geminal-silanol-terminated α-quartz SiO2(0001) (9.7 OH nm⁻²), etch step (*O)SiF3 + H2(g) → *OH + SiHF3(g) (H2 breaking the last Si-O back bond; once the site has reacted with 1 HF), computational cell spanning 1.44 nm² in the surface plane / r2SCAN+rVV10 / length of the new oxygen–hydrogen bond in the reaction product 0.98 Å
amorphous InGaZnO4 (a-InGaZnO4), O atom (bonded to 1 In, 1 Ga and 1 Zn; 2.73 Å from the defect) at an O vacancy holding two H (charge +2; as one H on metal and a hydroxyl; the missing O was bonded to 1 In, 1 Ga and 1 Zn; nearest metals Zn at 1.9 Å, Ga at 2.0 Å, In at 2.5 Å, Ga at 2.7 Å and Ga at 3.1 Å) / HSE06 on r2SCAN geometries (remark: such values missed their lab check; a learned potential made the glass) / C_Q(¹⁷O) 4.69 MHz
CH3CH2OH(a) → CH2CH2OH(a) + H(a) on the Mo(110) surface with a preadsorbed fluorine density of 10.7 atoms/nm², 1.12 nm² of surface per periodic cell / harmonic transition-state theory on rev-vdW-DF2 (remark: this method missed its lab check on clean surfaces' barriers; the layer has a lower arrangement that the search missed; the layer rearranges into a higher form than its reference, and a lower one may exist) / log₁₀ of the forward rate constant kf (s⁻¹) at 200 °C 3.7 / log₁₀ of the forward rate constant kf (s⁻¹) at 300 °C 5.1 / log₁₀ of the forward rate constant kf (s⁻¹) at 400 °C 6.2 / lg(k_rev/s⁻¹) at 300 °C, site-normalised, unit coverages 4.2
polar orthorhombic zirconia, C_O, Wyckoff 4a site, coordinated by 3 Zr and 1 O, mean neighbour distance 2.23 Å / r²SCAN / C–O nearest-neighbour bond length for charge +3 1.38 Å / magnitude of the C displacement from its lattice site for defect charge +3 1.58 Å
SiH2Cl adsorbed on Si-terminated C54-TiSi2(111) precovered with 8.8 Br per nm², 1.36 nm² cell / RPBE//rev-vdW-DF2 (remark: the same calculation in rev-vdW-DF2 missed its lab check on clean surfaces; the surface itself rearranges; the layer has a lower arrangement that the search missed; the search may have missed a lower arrangement of the layer; may include a further rebuilding of the surface; the layer is metastable) / reaction energy to form it from the gases SiH4, HCl and H2 0.22 eV / coverage-induced change in adsorption energy from the clean surface (positive if weaker) 0.90 eV
clean (0001) facet of Ru, reaction Ru(EtCp)2 → C14H17Ru* + H* (by C-H scission; Ru(EtCp)2 = bis(ethylcyclopentadienyl)ruthenium) at a full inhibitor layer of trimethoxy(propyl)silane (bound by Si(nPr)(OMe)3 → SiC6H15O3* + ½ H2; 1.9 per nm²), 10 Pa gas pressure, 1.57 nm² cell / transition-state theory on rev-vdW-DF2//r2SCAN+rVV10 (remark: not checked against measurements; an unconfirmed saddle; with estimated vibrations) / kB T² d ln k/dT for the reaction from the adsorbed state at 250 °C 1.75 eV / log10 of the surface reaction rate constant relative to the adsorbed state, k in s⁻¹, T = 250 °C -4.0 / base-10 logarithm of the reverse rate coefficient in s⁻¹ at 250 °C 2.5 / log10 of the reactive sticking probability at 250 °C -16.1
4H-SiC [P63mc], Ca on Si's site, on the 2a site with 4 C neighbours at a mean 1.88 Å / DD-RSH-CAM (remark: a charge may not be stable; a further charge may be stable) / most positive stable charge 1 e
amorphous HfO2 with 6.7 OH per nm², reaction O-H* + Hf(NMe2)4 → O-Hf(NMe2)3* + HNMe2 (Hf(NMe2)4 = tetrakis(dimethylamido)hafnium) at a full inhibitor layer of hexanethiol (bound by HexSH + OH* → C6H13S* + H2O; 4.2 per nm²), 1.19 nm² cell / rev-vdW-DF2//r2SCAN+rVV10 (remark: not checked against measurements; a higher saddle may lie on the way; one patch of a glass that a learned potential made; the top may be a constrained point on the way into the layer) / ETS − E(separated reactants) 2.55 eV / transition-state destabilization by the inhibitor (positive if raised), inhibited minus uninhibited surface at their respective best sites 4.22 eV
amorphous mixed oxide of indium, gallium and zinc in the atomic proportions 5:1:6, In atom (bonded to 6 O at 2.03 to 2.47 Å), melt-quench model no. 4, without defects / HSE06 on r2SCAN geometries (remark: such values missed their lab check, which had only other elements; a learned potential made the glass) / quadrupole coupling constant C_Q of ¹¹⁵In -349 MHz
Σ21 (111) twist grain boundary in diamond-cubic Ge / GGA-PBEsol (remark: not checked against measurements) / work of separation 1.76 J m-2
complex of RuHCl(CO)3 with AlH2Cl formed when RuCl2(CO)3 and AlH3 exchange ligands in the gas phase, calculated as a singlet / ωB97X-D3(BJ) / scissile Ru–Cl bond distance 4.15 Å / Mayer bond order of the Ru–Cl bond broken in the reaction 0.00 / scissile Al–H bond distance 2.62 Å / Mayer bond order of the Al–H bond broken in the reaction 0.05 / Ru-H bond distance (bond that forms during the reaction) 1.62 Å / Mayer bond order of the Ru–H bond formed in the reaction 0.84
neutral B atom interacting with a neutral Rh atom in vacuum, head-on impact, CM-frame energies, lowest electronic state obtained / scalar-relativistic Hartree-Fock (remark: not checked against measurements) / minimum internuclear distance at a collision energy of 1 eV 1.386 Å / minimum internuclear distance at a collision energy of 3 eV 1.306 Å / minimum internuclear distance at a collision energy of 10 eV 1.163 Å / minimum internuclear distance at a collision energy of 30 eV 0.994 Å / minimum internuclear distance at a collision energy of 100 eV 0.787 Å / minimum internuclear distance at a collision energy of 300 eV 0.583 Å
amorphous mixed oxide of indium, gallium and zinc in the atomic proportions 1:1:4, O atom (bonded to 2 In and 2 Zn; to 3 In and 1 Zn without the defect; 3.48 Å from the defect) at an O vacancy (charge 0; the missing O was bonded to 1 In, 1 Ga and 1 Zn; nearest metals In at 1.1 Å, Zn at 1.8 Å, Ga at 2.9 Å, Zn at 3.1 Å and Zn at 3.3 Å) / HSE06 on r2SCAN geometries (remark: such values missed their lab check; a learned potential made the glass) / C_Q(¹⁷O) 1.79 MHz
neutral Zn atom interacting with a neutral Os atom in vacuum, state: lowest found, energy reference: free atoms / scalar-relativistic LDA (remark: not checked against measurements; lacks spin-orbit coupling, which matters here) / pair potential V(r) at r = 1 Å 160.9 eV / pair potential V(r) at r = 1.1 Å 99.40 eV / pair potential V(r) at r = 1.2 Å 61.97 eV / pair potential V(r) at r = 1.3 Å 38.99 eV / pair potential V(r) at r = 1.4 Å 24.72 eV / pair potential V(r) at r = 1.5 Å 15.36 eV
F-terminated Si(100)-(2×1), one F per dimer atom, etch step (*Si)2(*SiF)Si• + HF(g) → (*Si)2(*SiF)SiF + H(g) (the dangling bond taking F from HF), simulation cell with a 1.18 nm² cross-section parallel to the surface / HSE06-D3(BJ)//r2SCAN+rVV10 (remark: not checked against measurements) / energy of reaction between the separated reactants and the separated products 0.35 eV
WOCl4 + H2O2 → WO(OOH)Cl3 + HCl (gas-phase protonolysis) / transition-state theory with Eckart tunneling on ωB97M-V//ωB97X-D3(BJ) (remark: this method missed its lab check on rates) / base-10 logarithm of the limiting high-pressure rate constant k∞ in cm³ molecule⁻¹ s⁻¹ at 100 °C -17.4 / base-10 logarithm of the limiting high-pressure rate constant k∞ in cm³ molecule⁻¹ s⁻¹ at 200 °C -16.7 / base-10 logarithm of the limiting high-pressure rate constant k∞ in cm³ molecule⁻¹ s⁻¹ at 300 °C -16.3 / base-10 logarithm of the limiting high-pressure rate constant k∞ in cm³ molecule⁻¹ s⁻¹ at 400 °C -15.9
ion-pair production in the gas phase (e + GaHCl → GaCl⁺ + H⁻ + e) / B2GP-PLYP-D3(BJ)//ωB97X-D3(BJ) (remark: not checked against measurements) / reaction threshold energy from thermochemistry at 0 K 10.24 eV
amorphous In-Ga oxide (In:Ga = 1:5), Ga atom (with a share of the trapped electrons; neighbours O at 1.98, 2.04, 2.04 and 2.05 Å; nearest metal Ga at 2.56 Å; 1.64 Å from the defect) at an O vacancy (charge 0; the missing O was bonded to 3 Ga; nearest metals Ga at 1.5 Å, Ga at 1.6 Å, Ga at 2.3 Å, In at 3.1 Å and Ga at 3.4 Å) / r²SCAN (remark: such values missed their lab check; a learned potential made the glass) / ⁷¹Ga QCC (C_Q) -9.5 MHz / electric field gradient asymmetry parameter 0.37
SiN:H (amorphous, H content 20 at.%, model Si44N62H26), one CO molecule, guest stationary in the most stable position of one cell, its centre 2.07 Å from the nearest atom of the empty glass, nearest guest–host pair C–H at 2.00 Å / r2SCAN+rVV10 (remark: the glass is a bond-switching model; for the intact gas, which may also react with the glass) / atoms-in-molecules (AIM) net molecular charge -0.08 e / bond distance within the molecule 1.141 Å / displacement of the most displaced atom of the amorphous host 0.40 Å / glass deformation energy E_def 0.14 eV
α-germanium telluride [R3m, #160], Bi_Ge / r2SCAN+rVV10 / Bader charge of the Bi atom in charge state +1 0.69 e
zinc selenide (ZnSe) [F-43m, #216], antiphase boundary on (112), after in-plane rigid-body translation from the ideal structure, average of two inequivalent boundaries / HSE06 on r2SCAN geometries (remark: not checked against measurements; the two boundaries charge each other, so it depends on their spacing) / fault energy per unit area 1935 mJ/m²
atomic H adsorbed on Cu(100), with half a layer of Cl in fourfold hollows (c(2×2)), at an adsorbate coverage of 0.99 per square nanometre / rev-vdW-DF2 / shortest H-Cu bond length between adsorbate and surface 1.81 Å
fluorinated α-Al2O3(1-102), with 8.2 terminal F and 8.2 bridging F per nm², recoil ejection of F from the surface, one trajectory with 8.636 eV imparted along the outward normal to F lying 0.01 Å below the uppermost atom and held to the surface by 1 F-Al bond, 1.22 nm² surface cell at 0 K / r2SCAN molecular dynamics / height of the F atom above its initial position at 6 fs 0.53 Å / height of the F atom above its initial position at 13.19 fs 1.06 Å / height of the F atom above its initial position at 20.64 fs 1.50 Å / height of the F atom above its initial position at 32 fs 2.02 Å / height of the F atom above its initial position at 46.33 fs 2.54 Å / height of the F atom above its initial position at 63.42 fs 3.06 Å
S substituting for Al at the coincidence interface of NiAl(110) with O-terminated α-quartz SiO2(0001), one solute atom per 1.74 nm², matched at 15:8 surface cells, rotated by 30°, SiO2 strained by 2.9% and 0.8% / RPBE (remark: the same calculation in r2SCAN missed its lab check; an idealized interface, with no sites tried inside the SiO2; the partner has distorted; a lower, rearranged form isn't counted; the conductor would break within itself first; the fracture surfaces are metastable; the bare oxygen-rich face may have a lower form) / solute-induced change in the work of separation per solute atom in the Rice-Wang model, solute on the NiAl side after fracture (negative = embrittling) -2.11 eV